Simulation summary

[the RPA on the volume (on r2SCAN's orbitals)] AgAlHg2Te4 (space group I-42m): equilibrium volume V0 within the random phase approximation (RPA) = 32.57 A^3/atom
[the RPA on the volume (on r2SCAN's orbitals)] hexagonal zinc metatitanate: equilibrium volume V0 within the random phase approximation (RPA) = 10.38 A^3/atom
[the RPA on the volume (on r2SCAN's orbitals)] Cr2Rh3 (space group I4/mmm): equilibrium volume V0 within the random phase approximation (RPA) = 13.38 A^3/atom
[the RPA on the volume (on r2SCAN's orbitals)] SrAg2GeS4 (space group Ama2): equilibrium volume V0 within the random phase approximation (RPA) = 22.02 A^3/atom
[the RPA on the volume (on r2SCAN's orbitals)] Al2O7Si2 (space group C2/c): equilibrium volume V0 within the random phase approximation (RPA) = 10.59 A^3/atom
[the RPA on the volume (on r2SCAN's orbitals)] MgGeF6 (magnesium hexafluorogermanate) (space group R-3): equilibrium volume V0 within the random phase approximation (RPA) = 11.88 A^3/atom
[the RPA on the volume (on r2SCAN's orbitals)] GeSc2Te4 (space group C2/m): equilibrium volume V0 within the random phase approximation (RPA) = 29.15 A^3/atom
[the RPA on the volume (on r2SCAN's orbitals)] Mg2Si2Th (space group P-3m1): equilibrium volume V0 within the random phase approximation (RPA) = 23.39 A^3/atom